Computed values

With HSE06 + one-dimensional multiphonon theory, we obtain for a H<sub>i</sub>-O<sub>i</sub> pair in monoclinic HfO<sub>2</sub> (spin magnetic moments of 0 and 1 μB in charge states +1 and 0, respectively, metastable in charge state 0) (remark: a lower electronic state was found; one charge is never the lowest (negative U); from an extrapolated curve; other routes probably dominate; such values missed their lab check badly, and real capture can be far faster) a direct NMP electron capture cross section, 300 K, charge state +1 of 9e-15 cm², a direct NMP electron capture cross section, 150 K, charge state +1 of 1.4e-14 cm², a direct NMP electron capture cross section, 450 K, charge state +1 of 7.2e-15 cm², a nonradiative electron capture coefficient at 300 K, direct multiphonon emission, for a center initially in charge state +1 of 8.4e-08 cm³/s and an activation energy of the electron capture cross-section near 300 K, charge state +1 of -0.01 eV.
With r2SCAN + one-dimensional multiphonon theory with HSE06 coupling, we obtain for a S<sub>C</sub>-V<sub>C</sub> pair in 4H-SiC (hk configuration on C sites, total magnetic moment 1 μ_B for q = +3 and 0 μ_B for q = +2) (remark: the pair isn't bound at some charges; from an extrapolated curve; other routes probably dominate; such values missed their lab check badly, and real capture can be far faster) a direct NMP electron capture cross section, 300 K, charge state +3 of 1.1e-24 cm².